Relaxed structures from a DFT study of the reaction B(C2H5)3(g) + NH2* → NH(B(C2H5)2)* + C2H6(g) (exchange with a surface group; the two bonds swap partners) at a surface Al atom on otherwise clean AlN(10-10); a neighbouring N bears H

They can include metastable forms, forms that only their symmetry keeps from distorting, and reference structures, such as a clean host or a free molecule. Many lattices were held, and may come from another functional. Learned potentials proposed many of the starting structures, and made any amorphous part.

A slab (48 Al, 1 B, 6 C, 34 H and 49 N atoms), relaxed in r2SCAN+rVV10 with the first 48 atoms held:
138
Lattice="12.4152 0 0 0 9.9456 0 0 0 27.5" pbc="T T F"
H 0 4.48 6
H 3.104 4.48 6
H 6.208 4.48 6
H 9.311 4.48 6
H 0 9.453 6
H 3.104 9.453 6
H 6.208 9.453 6
H 9.311 9.453 6
H 0 2.213 6.542
H 3.104 2.213 6.542
H 6.208 2.213 6.542
H 9.311 2.213 6.542
H 0 7.186 6.542
H 3.104 7.186 6.542
H 6.208 7.186 6.542
H 9.311 7.186 6.542
Al 0 0 7.501
Al 3.104 0 7.501
Al 6.208 0 7.501
Al 9.311 0 7.501
N 0 1.898 7.501
N 3.104 1.898 7.501
N 6.208 1.898 7.501
N 9.311 1.898 7.501
Al 0 4.973 7.501
Al 3.104 4.973 7.501
Al 6.208 4.973 7.501
Al 9.311 4.973 7.501
N 0 6.871 7.501
N 3.104 6.871 7.501
N 6.208 6.871 7.501
N 9.311 6.871 7.501
Al 1.552 2.486 8.397
Al 4.656 2.486 8.397
Al 7.76 2.486 8.397
Al 10.863 2.486 8.397
N 1.552 4.385 8.397
N 4.656 4.385 8.397
N 7.76 4.385 8.397
N 10.863 4.385 8.397
Al 1.552 7.459 8.397
Al 4.656 7.459 8.397
Al 7.76 7.459 8.397
Al 10.863 7.459 8.397
N 1.552 9.357 8.397
N 4.656 9.357 8.397
N 7.76 9.357 8.397
N 10.863 9.357 8.397
N 1.558 1.88 10.182
N 4.66 1.874 10.172
N 7.754 1.877 10.177
N 10.856 1.876 10.185
Al 1.552 4.93 10.195
Al 4.656 4.938 10.182
Al 7.762 4.927 10.195
Al 10.864 4.931 10.197
N 1.554 6.841 10.179
N 4.653 6.846 10.175
N 7.759 6.84 10.177
N 10.866 6.844 10.176
Al 1.549 9.915 10.193
Al 4.657 9.917 10.189
Al 7.763 9.918 10.192
Al 10.861 9.913 10.197
Al 12.411 2.477 11.047
Al 0 7.451 11.044
Al 3.102 7.457 11.035
Al 6.21 7.457 11.031
Al 9.313 7.455 11.042
Al 3.124 2.467 11.062
Al 6.206 2.466 11.08
Al 9.293 2.473 11.076
N 0.007 4.364 11.093
N 3.118 4.362 11.094
N 6.189 4.36 11.076
N 9.314 4.359 11.08
N 0.001 9.336 11.087
N 3.103 9.338 11.079
N 6.207 9.336 11.072
N 9.311 9.34 11.086
N 3.119 1.872 12.878
N 6.21 1.874 12.875
N 9.292 1.853 12.91
N 12.411 1.851 12.882
Al 3.067 4.922 12.912
Al 6.255 4.918 12.885
Al 9.311 4.916 12.944
N 0.008 6.82 12.881
N 3.11 6.816 12.884
N 6.191 6.812 12.865
N 9.319 6.818 12.865
Al 3.096 9.919 12.933
Al 6.223 9.919 12.922
Al 12.414 4.919 12.965
Al 9.307 9.899 12.963
Al 12.412 9.897 12.959
Al 1.555 2.583 13.507
Al 10.851 2.586 13.529
Al 7.759 7.538 13.509
Al 1.554 7.574 13.517
Al 4.66 7.604 13.474
Al 10.863 7.559 13.515
Al 7.743 2.563 13.693
N 1.561 4.336 13.739
N 4.66 4.324 13.738
N 10.864 4.339 13.727
N 7.757 4.364 13.686
N 1.56 9.323 13.723
N 4.658 9.341 13.698
N 7.75 9.285 13.703
N 10.863 9.308 13.726
Al 4.677 2.428 13.775
H 4.688 4.619 14.718
H 7.366 1.153 15.193
H 4.713 0.764 15.4
H 7.463 3.023 15.477
N 4.724 1.782 15.562
C 7.38 2.001 15.911
H 3.852 1.967 16.059
H 9.553 1.87 16.272
H 6.009 4.369 16.416
B 5.897 2.113 16.671
H 5.096 9.196 16.733
C 8.599 1.827 16.816
H 3.537 3.991 16.765
H 6.839 9.322 16.891
C 5.67 3.647 17.181
H 8.566 0.862 17.325
C 5.896 9.497 17.422
H 8.627 2.609 17.578
C 4.245 4.016 17.607
C 5.754 1.014 17.855
H 6.34 3.827 18.034
H 4.178 5.025 18.029
H 5.86 8.802 18.268
H 4.786 1.137 18.367
H 3.86 3.328 18.366
H 6.505 1.23 18.629

A slab (48 Al, 1 B, 6 C, 34 H and 49 N atoms), relaxed in r2SCAN+rVV10 with the first 48 atoms held:
138
Lattice="12.4152 0 0 0 9.9456 0 0 0 27.5" pbc="T T F"
H 0 4.48 6
H 3.104 4.48 6
H 6.208 4.48 6
H 9.311 4.48 6
H 0 9.453 6
H 3.104 9.453 6
H 6.208 9.453 6
H 9.311 9.453 6
H 0 2.213 6.542
H 3.104 2.213 6.542
H 6.208 2.213 6.542
H 9.311 2.213 6.542
H 0 7.186 6.542
H 3.104 7.186 6.542
H 6.208 7.186 6.542
H 9.311 7.186 6.542
Al 0 0 7.501
Al 3.104 0 7.501
Al 6.208 0 7.501
Al 9.311 0 7.501
N 0 1.898 7.501
N 3.104 1.898 7.501
N 6.208 1.898 7.501
N 9.311 1.898 7.501
Al 0 4.973 7.501
Al 3.104 4.973 7.501
Al 6.208 4.973 7.501
Al 9.311 4.973 7.501
N 0 6.871 7.501
N 3.104 6.871 7.501
N 6.208 6.871 7.501
N 9.311 6.871 7.501
Al 1.552 2.486 8.397
Al 4.656 2.486 8.397
Al 7.76 2.486 8.397
Al 10.863 2.486 8.397
N 1.552 4.385 8.397
N 4.656 4.385 8.397
N 7.76 4.385 8.397
N 10.863 4.385 8.397
Al 1.552 7.459 8.397
Al 4.656 7.459 8.397
Al 7.76 7.459 8.397
Al 10.863 7.459 8.397
N 1.552 9.357 8.397
N 4.656 9.357 8.397
N 7.76 9.357 8.397
N 10.863 9.357 8.397
N 1.559 1.88 10.183
N 4.657 1.871 10.17
N 7.754 1.877 10.176
N 10.859 1.876 10.181
Al 1.552 4.929 10.195
Al 4.655 4.939 10.182
Al 7.761 4.93 10.191
Al 10.864 4.934 10.196
N 1.554 6.841 10.177
N 4.657 6.847 10.178
N 7.76 6.84 10.175
N 10.861 6.846 10.179
Al 1.55 9.915 10.195
Al 4.657 9.914 10.192
Al 7.762 9.916 10.192
Al 10.862 9.91 10.196
Al 0 2.477 11.045
Al -0.001 7.451 11.042
Al 3.103 7.461 11.034
Al 6.218 7.459 11.042
Al 3.127 2.461 11.073
Al 6.198 2.463 11.076
Al 9.297 2.474 11.062
N 0.003 4.364 11.094
N 3.116 4.356 11.088
N 6.193 4.358 11.072
N 9.313 4.361 11.082
Al 9.305 7.453 11.054
N 0 9.336 11.088
N 3.101 9.342 11.082
N 6.21 9.338 11.072
N 9.312 9.338 11.083
N 3.124 1.869 12.896
N 6.2 1.872 12.87
N 9.3 1.854 12.894
N 12.414 1.851 12.88
Al 3.065 4.919 12.901
Al 6.254 4.92 12.874
Al 9.31 4.918 12.939
N 0.004 6.82 12.879
N 3.105 6.811 12.874
N 6.211 6.814 12.871
N 9.305 6.823 12.883
Al 6.216 9.917 12.928
Al 12.411 4.921 12.967
Al 3.104 9.916 12.952
Al 9.303 9.897 12.951
Al 12.412 9.897 12.96
Al 1.56 2.583 13.512
Al 10.855 2.588 13.517
Al 1.555 7.57 13.513
Al 4.662 7.585 13.465
Al 10.859 7.563 13.51
Al 7.741 2.558 13.628
Al 7.755 7.548 13.592
N 1.558 4.338 13.737
N 4.661 4.335 13.706
N 7.755 4.347 13.696
N 10.858 4.341 13.734
N 1.556 9.317 13.725
N 4.661 9.317 13.688
N 7.753 9.314 13.71
N 10.859 9.313 13.729
Al 4.68 2.422 13.818
H 4.669 4.607 14.691
H 7.824 6.047 15.134
H 7.472 1.146 15.152
H 7.32 2.982 15.513
N 4.761 2.035 15.626
H 7.583 7.793 15.779
C 7.34 1.948 15.92
H 5.4 6.603 15.913
C 7.576 6.71 15.992
H 3.872 1.798 16.059
H 9.47 2.113 16.406
B 5.837 1.723 16.466
H 6.173 5.183 16.629
C 6.231 6.272 16.552
H 8.397 6.543 16.694
C 8.518 1.865 16.888
H 5.178 9.079 17.021
H 8.618 0.859 17.302
H 6.046 6.704 17.536
H 6.863 9.268 17.5
H 8.391 2.558 17.723
C 5.833 9.505 17.789
C 5.623 1.079 17.894
H 4.607 1.276 18.26
H 6.311 1.483 18.647
H 5.629 8.995 18.735

A slab (48 Al, 1 B, 6 C, 34 H and 49 N atoms), relaxed in r2SCAN+rVV10 with the first 48 atoms held:
138
Lattice="12.4152 0 0 0 9.9456 0 0 0 27.5" pbc="T T F"
H 0 4.48 6
H 3.104 4.48 6
H 6.208 4.48 6
H 9.311 4.48 6
H 0 9.453 6
H 3.104 9.453 6
H 6.208 9.453 6
H 9.311 9.453 6
H 0 2.213 6.542
H 3.104 2.213 6.542
H 6.208 2.213 6.542
H 9.311 2.213 6.542
H 0 7.186 6.542
H 3.104 7.186 6.542
H 6.208 7.186 6.542
H 9.311 7.186 6.542
Al 0 0 7.501
Al 3.104 0 7.501
Al 6.208 0 7.501
Al 9.311 0 7.501
N 0 1.898 7.501
N 3.104 1.898 7.501
N 6.208 1.898 7.501
N 9.311 1.898 7.501
Al 0 4.973 7.501
Al 3.104 4.973 7.501
Al 6.208 4.973 7.501
Al 9.311 4.973 7.501
N 0 6.871 7.501
N 3.104 6.871 7.501
N 6.208 6.871 7.501
N 9.311 6.871 7.501
Al 1.552 2.486 8.397
Al 4.656 2.486 8.397
Al 7.76 2.486 8.397
Al 10.863 2.486 8.397
N 1.552 4.385 8.397
N 4.656 4.385 8.397
N 7.76 4.385 8.397
N 10.863 4.385 8.397
Al 1.552 7.459 8.397
Al 4.656 7.459 8.397
Al 7.76 7.459 8.397
Al 10.863 7.459 8.397
N 1.552 9.357 8.397
N 4.656 9.357 8.397
N 7.76 9.357 8.397
N 10.863 9.357 8.397
N 1.558 1.88 10.182
N 4.66 1.873 10.172
N 7.754 1.877 10.177
N 10.856 1.876 10.184
Al 1.552 4.93 10.196
Al 4.655 4.938 10.182
Al 7.762 4.927 10.195
Al 10.864 4.931 10.197
N 1.554 6.841 10.179
N 4.653 6.846 10.175
N 7.759 6.84 10.176
N 10.866 6.844 10.176
Al 1.549 9.915 10.193
Al 4.657 9.917 10.189
Al 7.763 9.918 10.192
Al 10.861 9.913 10.197
Al 12.411 2.477 11.047
Al -0.001 7.451 11.044
Al 3.102 7.457 11.035
Al 6.21 7.457 11.031
Al 9.313 7.455 11.043
Al 3.125 2.467 11.064
Al 6.206 2.465 11.08
Al 9.294 2.473 11.075
N 0.007 4.363 11.093
N 3.119 4.361 11.095
N 6.188 4.359 11.075
N 9.314 4.359 11.078
N 0.001 9.336 11.086
N 3.103 9.338 11.08
N 6.207 9.336 11.072
N 9.311 9.339 11.085
N 12.411 1.85 12.881
N 3.12 1.871 12.88
N 6.211 1.873 12.875
N 9.293 1.853 12.908
Al 3.068 4.92 12.913
Al 6.254 4.917 12.884
Al 9.311 4.915 12.942
N 0.007 6.819 12.881
N 3.11 6.815 12.884
N 6.19 6.811 12.865
N 9.319 6.817 12.865
Al 3.097 9.919 12.934
Al 6.224 9.918 12.922
Al 12.413 4.918 12.965
Al 9.307 9.898 12.962
Al 12.41 9.896 12.957
Al 1.556 2.581 13.508
Al 10.851 2.584 13.532
Al 7.759 7.536 13.51
Al 1.553 7.572 13.518
Al 4.66 7.603 13.476
Al 10.863 7.559 13.518
Al 7.745 2.563 13.69
N 1.561 4.335 13.738
N 4.661 4.323 13.739
N 10.863 4.338 13.724
N 7.757 4.364 13.683
N 1.558 9.321 13.718
N 4.659 9.341 13.699
N 7.751 9.284 13.703
N 10.863 9.308 13.725
Al 4.679 2.425 13.778
H 4.689 4.617 14.719
H 7.383 1.16 15.189
H 4.731 0.767 15.413
H 7.49 3.03 15.474
N 4.74 1.785 15.568
C 7.4 2.009 15.908
H 3.871 1.971 16.071
H 9.574 1.882 16.263
H 6.036 4.383 16.399
B 5.92 2.129 16.669
H 3.565 4.016 16.741
C 8.622 1.832 16.809
H 5.111 9.201 16.791
H 6.857 9.353 16.874
C 5.694 3.666 17.167
H 8.594 0.863 17.312
C 5.934 9.522 17.442
H 8.648 2.608 17.578
C 4.269 4.038 17.586
C 5.787 1.042 17.864
H 6.362 3.85 18.021
H 4.201 5.045 18.011
H 3.878 3.348 18.341
H 5.943 8.836 18.296
H 4.824 1.16 18.384
H 6.543 1.268 18.63

A slab (48 Al, 1 B, 6 C, 34 H and 49 N atoms), relaxed in r2SCAN+rVV10 with the first 48 atoms held:
138
Lattice="12.4152 0 0 0 9.9456 0 0 0 27.5" pbc="T T F"
H 0 4.48 6
H 3.104 4.48 6
H 6.208 4.48 6
H 9.311 4.48 6
H 0 9.453 6
H 3.104 9.453 6
H 6.208 9.453 6
H 9.311 9.453 6
H 0 2.213 6.542
H 3.104 2.213 6.542
H 6.208 2.213 6.542
H 9.311 2.213 6.542
H 0 7.186 6.542
H 3.104 7.186 6.542
H 6.208 7.186 6.542
H 9.311 7.186 6.542
Al 0 0 7.501
Al 3.104 0 7.501
Al 6.208 0 7.501
Al 9.311 0 7.501
N 0 1.898 7.501
N 3.104 1.898 7.501
N 6.208 1.898 7.501
N 9.311 1.898 7.501
Al 0 4.973 7.501
Al 3.104 4.973 7.501
Al 6.208 4.973 7.501
Al 9.311 4.973 7.501
N 0 6.871 7.501
N 3.104 6.871 7.501
N 6.208 6.871 7.501
N 9.311 6.871 7.501
Al 1.552 2.486 8.397
Al 4.656 2.486 8.397
Al 7.76 2.486 8.397
Al 10.863 2.486 8.397
N 1.552 4.385 8.397
N 4.656 4.385 8.397
N 7.76 4.385 8.397
N 10.863 4.385 8.397
Al 1.552 7.459 8.397
Al 4.656 7.459 8.397
Al 7.76 7.459 8.397
Al 10.863 7.459 8.397
N 1.552 9.357 8.397
N 4.656 9.357 8.397
N 7.76 9.357 8.397
N 10.863 9.357 8.397
N 1.558 1.88 10.183
N 4.66 1.873 10.172
N 7.755 1.877 10.176
N 10.856 1.876 10.184
Al 1.552 4.93 10.195
Al 4.655 4.938 10.182
Al 7.762 4.927 10.194
Al 10.864 4.931 10.197
N 1.554 6.841 10.178
N 4.652 6.846 10.175
N 7.759 6.84 10.176
N 10.866 6.844 10.176
Al 1.549 9.915 10.194
Al 4.657 9.917 10.189
Al 7.764 9.918 10.192
Al 10.861 9.913 10.197
Al 12.411 2.477 11.047
Al -0.001 7.451 11.045
Al 3.102 7.458 11.035
Al 6.21 7.457 11.03
Al 9.313 7.454 11.043
Al 3.125 2.466 11.065
Al 6.207 2.466 11.079
Al 9.294 2.472 11.075
N 0.006 4.363 11.093
N 3.118 4.361 11.093
N 6.189 4.359 11.074
N 9.314 4.359 11.079
N 0.001 9.336 11.086
N 3.104 9.339 11.082
N 6.207 9.336 11.071
N 9.311 9.339 11.085
N 12.411 1.849 12.883
N 3.122 1.871 12.884
N 6.214 1.872 12.872
N 9.292 1.852 12.908
Al 3.066 4.921 12.91
Al 6.253 4.917 12.882
Al 9.309 4.914 12.942
N 0.007 6.819 12.881
N 3.11 6.816 12.883
N 6.19 6.811 12.864
N 9.319 6.816 12.865
Al 3.098 9.918 12.939
Al 6.224 9.917 12.921
Al 12.412 4.918 12.965
Al 9.307 9.897 12.963
Al 12.411 9.896 12.958
Al 1.556 2.581 13.509
Al 10.851 2.584 13.532
Al 7.759 7.534 13.509
Al 1.553 7.571 13.519
Al 4.66 7.602 13.475
Al 10.862 7.558 13.518
Al 7.745 2.562 13.692
N 1.56 4.335 13.737
N 4.658 4.324 13.73
N 10.861 4.338 13.725
N 7.754 4.362 13.684
N 1.559 9.32 13.721
N 4.662 9.34 13.703
N 7.75 9.282 13.702
N 10.863 9.307 13.725
Al 4.684 2.427 13.776
H 4.688 4.617 14.711
H 7.323 1.178 15.166
H 4.772 0.802 15.472
H 7.665 2.999 15.523
N 4.777 1.826 15.579
C 7.439 1.984 15.924
H 3.913 2.024 16.085
H 9.552 1.419 16.171
H 6.092 4.439 16.209
B 5.962 2.221 16.673
H 3.626 4.113 16.71
C 8.648 1.586 16.773
C 5.776 3.795 17.049
H 8.451 0.652 17.304
H 8.877 2.355 17.513
C 4.377 4.209 17.509
H 6.046 0.193 17.66
H 6.492 4.04 17.846
C 5.718 1.211 17.927
H 4.329 5.249 17.851
H 4.632 1.111 18.094
H 4.029 3.584 18.339
H 7.433 1.712 19.198
C 6.347 1.604 19.266
H 5.956 2.564 19.617
H 6.146 0.867 20.05

A slab (48 Al, 1 B, 6 C, 34 H and 49 N atoms), relaxed in r2SCAN+rVV10 with the first 48 atoms held:
138
Lattice="12.4152 0 0 0 9.9456 0 0 0 27.5" pbc="T T F"
H 0 4.48 6
H 3.104 4.48 6
H 6.208 4.48 6
H 9.311 4.48 6
H 0 9.453 6
H 3.104 9.453 6
H 6.208 9.453 6
H 9.311 9.453 6
H 0 2.213 6.542
H 3.104 2.213 6.542
H 6.208 2.213 6.542
H 9.311 2.213 6.542
H 0 7.186 6.542
H 3.104 7.186 6.542
H 6.208 7.186 6.542
H 9.311 7.186 6.542
Al 0 0 7.501
Al 3.104 0 7.501
Al 6.208 0 7.501
Al 9.311 0 7.501
N 0 1.898 7.501
N 3.104 1.898 7.501
N 6.208 1.898 7.501
N 9.311 1.898 7.501
Al 0 4.973 7.501
Al 3.104 4.973 7.501
Al 6.208 4.973 7.501
Al 9.311 4.973 7.501
N 0 6.871 7.501
N 3.104 6.871 7.501
N 6.208 6.871 7.501
N 9.311 6.871 7.501
Al 1.552 2.486 8.397
Al 4.656 2.486 8.397
Al 7.76 2.486 8.397
Al 10.863 2.486 8.397
N 1.552 4.385 8.397
N 4.656 4.385 8.397
N 7.76 4.385 8.397
N 10.863 4.385 8.397
Al 1.552 7.459 8.397
Al 4.656 7.459 8.397
Al 7.76 7.459 8.397
Al 10.863 7.459 8.397
N 1.552 9.357 8.397
N 4.656 9.357 8.397
N 7.76 9.357 8.397
N 10.863 9.357 8.397
N 1.558 1.877 10.177
N 4.653 1.873 10.171
N 7.754 1.88 10.184
N 10.871 1.877 10.184
Al 1.549 4.927 10.194
Al 4.655 4.938 10.182
Al 7.759 4.929 10.196
Al 10.863 4.931 10.198
N 1.552 6.841 10.176
N 4.658 6.845 10.175
N 7.757 6.841 10.178
N 10.861 6.844 10.176
Al 1.549 9.918 10.192
Al 4.655 9.917 10.188
Al 7.764 9.915 10.193
Al 10.866 9.914 10.198
Al 9.317 2.477 11.048
Al 3.101 7.457 11.03
Al 6.209 7.456 11.035
Al 9.312 7.451 11.044
Al 12.413 7.456 11.042
Al 0.02 2.473 11.077
Al 3.108 2.465 11.08
Al 6.186 2.466 11.066
N 3.122 4.36 11.074
N 6.193 4.361 11.094
N 9.304 4.364 11.093
N 12.413 4.36 11.08
N 0.001 9.341 11.085
N 3.105 9.336 11.071
N 6.209 9.337 11.079
N 9.31 9.337 11.087
N 0.023 1.856 12.91
N 3.105 1.874 12.87
N 6.191 1.871 12.884
N 9.318 1.851 12.884
Al -0.001 4.917 12.943
Al 3.055 4.917 12.882
Al 6.241 4.918 12.912
N 3.121 6.812 12.865
N 6.2 6.814 12.884
N 9.303 6.82 12.88
N 12.408 6.819 12.865
Al 3.089 9.921 12.92
Al 6.217 9.918 12.93
Al 9.312 4.919 12.966
Al 0.006 9.901 12.963
Al 9.316 9.897 12.96
Al 7.756 2.582 13.508
Al 10.879 2.586 13.535
Al 1.553 7.538 13.51
Al 4.652 7.604 13.474
Al 7.757 7.572 13.518
Al 10.864 7.56 13.517
Al 1.574 2.568 13.697
N 4.647 4.318 13.738
N 7.749 4.336 13.739
N 10.862 4.341 13.726
N 1.553 4.369 13.691
N 1.563 9.286 13.703
N 4.655 9.341 13.695
N 7.753 9.321 13.722
N 10.865 9.309 13.726
Al 4.631 2.419 13.79
H 4.617 4.632 14.711
H 1.929 1.186 15.114
H 4.768 0.74 15.372
H 2.196 3.026 15.454
N 4.604 1.737 15.581
C 1.961 2.019 15.852
H 5.425 2.029 16.113
H 12.307 2.743 16.085
H 3.128 4.624 16.518
C 0.623 2.094 16.592
H 3.198 9.426 16.593
H 0.179 1.101 16.692
B 3.362 1.717 16.709
H 4.875 4.336 16.675
C 3.917 4.303 17.214
C 3.417 0.236 17.366
H 0.75 2.507 17.595
H 4.456 0.039 17.678
C 3.649 2.904 17.777
H 3.982 5.069 17.993
H 1.452 0.075 18.31
H 4.501 2.615 18.413
H 2.802 2.97 18.473
C 2.51 9.935 18.573
H 2.653 8.937 19.002
H 2.703 0.713 19.371

A slab (48 Al, 1 B, 4 C, 28 H and 49 N atoms), relaxed in r2SCAN+rVV10 with the first 48 atoms held:
130
Lattice="12.4152 0 0 0 9.9456 0 0 0 27.5" pbc="T T F"
H 0 4.48 6
H 3.104 4.48 6
H 6.208 4.48 6
H 9.311 4.48 6
H 0 9.453 6
H 3.104 9.453 6
H 6.208 9.453 6
H 9.311 9.453 6
H 0 2.213 6.542
H 3.104 2.213 6.542
H 6.208 2.213 6.542
H 9.311 2.213 6.542
H 0 7.186 6.542
H 3.104 7.186 6.542
H 6.208 7.186 6.542
H 9.311 7.186 6.542
Al 0 0 7.501
Al 3.104 0 7.501
Al 6.208 0 7.501
Al 9.311 0 7.501
N 0 1.898 7.501
N 3.104 1.898 7.501
N 6.208 1.898 7.501
N 9.311 1.898 7.501
Al 0 4.973 7.501
Al 3.104 4.973 7.501
Al 6.208 4.973 7.501
Al 9.311 4.973 7.501
N 0 6.871 7.501
N 3.104 6.871 7.501
N 6.208 6.871 7.501
N 9.311 6.871 7.501
Al 1.552 2.486 8.397
Al 4.656 2.486 8.397
Al 7.76 2.486 8.397
Al 10.863 2.486 8.397
N 1.552 4.385 8.397
N 4.656 4.385 8.397
N 7.76 4.385 8.397
N 10.863 4.385 8.397
Al 1.552 7.459 8.397
Al 4.656 7.459 8.397
Al 7.76 7.459 8.397
Al 10.863 7.459 8.397
N 1.552 9.357 8.397
N 4.656 9.357 8.397
N 7.76 9.357 8.397
N 10.863 9.357 8.397
N 1.559 1.88 10.183
N 4.659 1.872 10.171
N 7.754 1.878 10.177
N 10.857 1.876 10.184
Al 1.553 4.928 10.195
Al 4.656 4.936 10.183
Al 7.761 4.927 10.194
Al 10.863 4.931 10.198
N 1.553 6.84 10.177
N 4.653 6.845 10.175
N 7.76 6.84 10.175
N 10.864 6.844 10.176
Al 1.549 9.916 10.193
Al 4.656 9.915 10.191
Al 7.762 9.919 10.191
Al 10.862 9.912 10.197
Al -0.001 2.477 11.046
Al -0.001 7.451 11.042
Al 3.1 7.46 11.033
Al 6.211 7.459 11.029
Al 9.312 7.453 11.041
Al 3.127 2.462 11.073
Al 6.2 2.464 11.081
Al 9.295 2.474 11.068
N 0.004 4.363 11.092
N 3.117 4.356 11.09
N 6.192 4.358 11.077
N 9.311 4.361 11.085
N 0 9.336 11.087
N 3.1 9.341 11.078
N 6.211 9.338 11.072
N 9.311 9.339 11.086
N 3.123 1.869 12.893
N 6.205 1.874 12.875
N 9.295 1.854 12.903
N 12.413 1.85 12.882
Al 3.066 4.916 12.904
Al 6.255 4.915 12.887
N 0.003 6.819 12.878
N 3.103 6.808 12.873
N 6.201 6.808 12.861
N 9.315 6.82 12.869
Al 3.1 9.916 12.945
Al 6.212 9.92 12.929
Al 9.308 4.917 12.951
Al 12.413 4.919 12.964
Al 9.308 9.899 12.956
Al 12.413 9.896 12.959
Al 1.559 2.582 13.513
Al 10.855 2.587 13.522
Al 7.757 7.549 13.506
Al 1.554 7.567 13.513
Al 4.657 7.587 13.46
Al 10.862 7.562 13.514
Al 7.74 2.567 13.652
N 1.558 4.338 13.736
N 4.661 4.331 13.718
N 10.862 4.34 13.73
N 7.756 4.359 13.71
N 1.556 9.315 13.723
N 4.657 9.317 13.675
N 7.751 9.298 13.711
N 10.861 9.311 13.727
Al 4.677 2.417 13.823
H 4.666 4.601 14.705
H 7.509 1.126 15.101
H 7.273 2.947 15.535
N 4.747 1.959 15.612
C 7.331 1.897 15.893
H 3.87 1.615 15.997
B 5.835 1.545 16.394
H 9.446 2.1 16.436
H 5.182 8.8 16.538
H 6.904 8.991 16.83
C 8.49 1.803 16.883
H 8.605 0.781 17.249
C 5.915 9.119 17.286
C 5.665 0.643 17.678
H 8.321 2.453 17.745
H 4.655 0.733 18.098
H 5.851 8.448 18.147
H 6.362 0.92 18.478
